Computed values

When InAuAgSb in P3m1, #156 is calculated with LDA, the rigidity modulus is 25 GPa and the elastic modulus (E) is 70 GPa.

We ran r2SCAN on Fe4CsTe4 in Pmmm, #47 and found that its rigidity modulus is 10 GPa and its elastic modulus (E) is 26 GPa.

When Ca9Sn3O2 in P-3m1 is calculated with r2SCAN, the rigidity modulus is 43 GPa and the elastic modulus (E) is 100 GPa.

When Cu3HfTa3O11 in C2/c is calculated with r2SCAN, the rigidity modulus is 36 GPa and the elastic modulus (E) is 102 GPa.

We ran r²SCAN+U on VTaLaSrO6 in Pc, #7 and found that its rigidity modulus is 79 GPa and its elastic modulus (E) is 202 GPa.

When FGaT (Fe3GaTe2) in P6_3/mmc, #194 is calculated with r2SCAN, the rigidity modulus is 18 GPa and the elastic modulus (E) is 45 GPa.

We ran r2SCAN on Ir2YO6 in P-31m, #162 and found that its rigidity modulus is 56 GPa and its elastic modulus (E) is 152 GPa.

We ran r2SCAN on Ga9ON7 in P3m1 and found that its rigidity modulus is 77 GPa and its elastic modulus (E) is 201 GPa.

We ran r2SCAN on AlCo4Mn2Nb in P4/mmm, #123 and found that its rigidity modulus is 109 GPa and its elastic modulus (E) is 273 GPa.

When Sn3PbO8 in Immm, #71 is calculated with r²SCAN+rVV10, the rigidity modulus is 83 GPa and the elastic modulus (E) is 218 GPa.

When Th3CrLu2O12 in Cm, #8 is calculated with r2SCAN, the rigidity modulus is 52 GPa and the elastic modulus (E) is 135 GPa.

When SnNiTh in P6_3mc, #186 is calculated with r2SCAN, the rigidity modulus is 52 GPa and the elastic modulus (E) is 133 GPa.